crystal & space group & case & functional & remark & highest Γ-point phonon frequency [1/cm] \\
\hline
C$_{10}$H$_{10}$Cl$_{4}$N$_{2}$Pt & C2/m, No. 12 & at 2 GPa & rVV10 & without LO-TO splitting & 3168 \\
Sr$_{2}$AgSb & Fm$\bar{3}$m, No. 225 & - & PBEsol & without LO-TO splitting & 118 \\
C4H12I4N2 & P-1 & at 6 GPa & PBEsol & without LO-TO splitting & 3055 \\
BaIn$_{4}$Sb$_{2}$ & C2/m, No. 12 & - & PET-OMAD-S (machine-learned potential) & without LO-TO splitting & 150 \\